Crystal	Space group	Case	Method	Remark	Formation energy from the elements [eV per atom]
CsNiS2	R-3m	-	HSE	-	-0.59
orthorhombic Ni4Au	Immm	-	GGA-PBEsol	-	0.08
hexagonal AlTe	P63/mmc	-	HSE	-	-0.26
trigonal PdPtNi6	P-3m1	(2,2) superlattice	GGA-PBEsol	-	0.00
HfZrSiGeSe8	I-4	1 + 1 superlattice	vdW-DF-C09	doubtful: it includes the strain energy of another functional's geometry	-0.70
tetragonal CaNi2GeSi	P4/nmm	-	HSE	-	-0.55
orthorhombic CsRbCd2SbBi	Pmm2	(1,1) superlattice	GGA-PBEsol	-	-0.36
rhombohedral Mo2Ni3Pt3	R-3m	(2,2) superlattice	GGA-PBEsol	-	-0.02